Calculated properties

rev-vdW-DF2 run on SiClCH₂CHCH₂ adsorbed on the Co/Si termination of CoSi(100) finished: net Bader charge on the adsorbate = -0.08 e, work function change on adsorption (one adsorbate per 1.17 nm²) = -0.27 eV, highest harmonic wavenumber of the adsorbate = 3102 cm-1
rev-vdW-DF2 run on CH₃C(C)OH* on Ir(111) finished: net Bader charge on the adsorbate = -0.11 e, work function change on adsorption (one adsorbate per 1.03 nm²) = -0.66 eV, highest harmonic wavenumber of the adsorbate = 3292 cm-1
rev-vdW-DF2 run on Ir(PF₃)₄* on Si-terminated IrSi(011) (setting with b < a < c) (remark: some starts fell apart, so it may be short-lived) finished: net Bader charge on the adsorbate = -0.46 e, work function change on adsorption (one adsorbate per 1.57 nm²) = 0.13 eV, highest harmonic wavenumber of the adsorbate = 890 cm-1
r2SCAN+rVV10 run on adsorption structure of WCl₆ on unterminated cubic TaN(100), distorted, molecular adsorption, coverage 0.65 nm⁻² (remark: the thin slab distorts; the surface is metastable, as it has a lower form; at best metastable, as a reacted form is lower in r2SCAN+rVV10) finished: net Bader charge on the adsorbate = -1.45 e, work function change on adsorption = 1.85 eV, magnitude of the adsorbate's Hirshfeld spin moment = 1.88 μB
r2SCAN+rVV10 run on adsorbed O₃ on 4H-SiC(0001):OH with every surface Si site bearing one OH, molecular adsorption, coverage 1.02 nm⁻² (remark: the gap nearly closes, so it's sensitive to the cell and method; an idealized termination) finished: net Bader charge on the adsorbate = -0.08 e, vacuum level shift on adsorption = 0.08 eV
rev-vdW-DF2 run on Al_ad on Rh(111) finished: net Bader charge on the adsorbate = 1.19 e, work function change on adsorption (one adsorbate per 1.01 nm²) = -0.42 eV, highest harmonic wavenumber of the adsorbate = 300 cm-1
rev-vdW-DF2 run on CH3C(CH3)N adsorbed on Si-terminated CoSi2(111) finished: net Bader charge on the adsorbate = -0.69 e, work function change on adsorption (one adsorbate per 1.12 nm²) = -1.00 eV, highest harmonic wavenumber of the adsorbate = 3032 cm-1
r2SCAN+rVV10 run on Pt(MeCp)Me3 adsorbed on a free monolayer of MoS2, molecular adsorption, coverage 0.72 nm⁻² finished: net Bader charge on the adsorbate = 0.00 e, vacuum level shift on adsorption = -0.16 eV
r2SCAN+rVV10 run on MoCl5 adsorbed on Mo(110), with half a layer of O in threefold hollows (2×1), coverage 0.89 per nm², intact (remark: partly dissociated, with a bond stretched by over 18%; at best metastable, as a reacted form is lower in r2SCAN+rVV10) finished: net Bader charge on the adsorbate = -0.65 e, work function change on adsorption = 0.36 eV, magnitude of the adsorbate's Hirshfeld spin moment = 1.99 μB
r2SCAN+rVV10 run on MeOH adsorbed on bare monoclinic HfO2(001), molecular adsorption, coverage 0.95 nm⁻² (remark: the surface is metastable, as it has a lower form; at best metastable, as a reacted form is lower in r2SCAN+rVV10) finished: net Bader charge on the adsorbate = 0.02 e, vacuum level shift on adsorption = -0.74 eV
r2SCAN+rVV10 run on W(CO)₆/bixbyite-In₂O₃(111) (clean surface), molecular adsorption, coverage 0.56 nm⁻² (remark: the gap nearly closes, so it's sensitive to the cell and method; a bond of the surface opens) finished: net Bader charge on the adsorbate = -0.11 e, vacuum level shift on adsorption = 0.68 eV
r2SCAN+rVV10 run on acetylacetone (enol) adsorbed on TiN(111), with a full layer of O in the places of the next N, molecular adsorption, coverage 1.08 nm⁻² (remark: an idealized termination; at best metastable, as a reacted form is lower in r2SCAN+rVV10; a bond of the surface opens) finished: net Bader charge on the adsorbate = 0.14 e, work function change on adsorption = -2.28 eV